Calculated properties

formula	symmetry	functional	remark	B/G	longitudinal elastic wave velocity (v_l) [km/s]	transverse acoustic velocity [km/s]	Debye sound velocity v_D [km/s]	Debye temperature [K]	minimum lattice contribution to the thermal conductivity [W m⁻¹ K⁻¹]
triclinic K₂U₃O₈(TeO₃)₂	P1̄	r2SCAN meta-GGA	-	1.56	3.26	1.92	2.12	246	0.59
tetragonal Sr₂YCu₂NbO₈	P4/mmm	r2SCAN meta-GGA	-	1.92	6.61	3.67	4.08	524	1.4
cubic AgInCr₄Se₈	F4̄3m	r2SCAN meta-GGA	-	2.60	4.40	2.22	2.49	263	0.62
tetragonal Ba₂Ag₅Zn₃	P4̄m2	r2SCAN meta-GGA	metallic, and in good metals electrons carry most of the heat	3.72	3.14	1.40	1.58	164	0.40